First-principles data

We ran DFT-HSE06 on P_O in body-centered tetragonal NbO2 (I41/a, tetragonal) (16f position, CN = 3 (Nb), average neighbour distance 2.04 Å) and found that its d_min(P–Nb), q = +1 is 2.28 Å, its magnitude of the P displacement from its lattice site for defect charge +1 is 0.60 Å, its d_min(P–Nb), q = 0 is 2.29 Å, its magnitude of the P displacement from its lattice site for defect charge 0 is 0.72 Å, its d_min(P–Nb), q = -1 is 2.21 Å and its magnitude of the P displacement from its lattice site for defect charge -1 is 0.10 Å.